Computed values

Formula & Symmetry & Case & Functional & Remark & Specific surface energy [J m-2] \\
\hline
Rb$_2$PdF$_3$Cl & Amm2, No. 38 & (110) surface plane, 7.1 Å film & HSE06 hybrid DFT & - & 0.2 \\
NbNiAl$_2$ & P4/mmm, No. 123 & (110) surface plane, 6.0 Å film & r2SCAN meta-GGA & - & 2.0 \\
ZrS$_2$ & P2$_1$/m, No. 11 & (100) surface plane, 19.2 Å film & MACE-MPA-0 (machine-learned potential) & - & 0.1 \\
Hf2VN3 & P-3m1 & (10-10) surface, 5.4 Å film & optB88-vdW & doubtful: it includes the strain energy of another functional's geometry & 2.7 \\
NbCuAl & I4mm & (100) surface, 4.3 Å film & DFT (PBEsol) & - & 2.3 \\
LiAlSi$_2$O$_6$ & C2/c, No. 15 & (001) surface plane, 7.4 Å film & rigid-ion Morse (force field) & - & 2.1 \\
Pd$_5$Se & C2/m, No. 12 & (100) surface plane, 11.5 Å film & OFR2 & doubtful: it includes the strain energy of another functional's geometry & 1.2 \\
YNiAl$_3$ & Pnma, No. 62 & (010) surface plane, 4.0 Å film & DFT (PBEsol) & - & 1.6 \\
KSr$_2$RuO$_5$ & Immm, No. 71 & (010) surface plane, 9.1 Å film & HSE06 hybrid DFT & not the ground state; doubtful: it includes the strain energy of another functional's geometry & 1.0 \\
ZrPd2Sb & P63/mmc & (10-10) surface, 11.5 Å film & HSE06 hybrid DFT & doubtful: it includes the strain energy of another functional's geometry & 1.6 \\
ScVFe2 & P4/mmm & (110) surface, 4.1 Å film & WC & doubtful: it includes the strain energy of another functional's geometry & 2.2 \\
Y$_3$Au$_2$Zn & P4/mmm, No. 123 & (110) surface plane, 10.1 Å film & r2SCAN+SOC & - & 1.1 \\
TiTa$_5$W$_6$ & Immm, No. 71 & (001) surface plane, 20.3 Å film & r2SCAN meta-GGA & - & 3.0 \\
ScCuSe$_2$ & P3m1, No. 156 & (11-20) surface plane, 15.5 Å film & r2SCAN meta-GGA & - & 0.6 \\
Pd$_6$CuGa$_5$ & P2/m, No. 10 & (001) surface plane, 12.3 Å film & HSE12s & doubtful: it includes the strain energy of another functional's geometry & 1.0 \\
Pd$_5$Ge & C2/m, No. 12 & (110) surface plane, 13.3 Å film & r2SCAN+SOC & doubtful: it includes the strain energy of another functional's geometry & 1.4 \\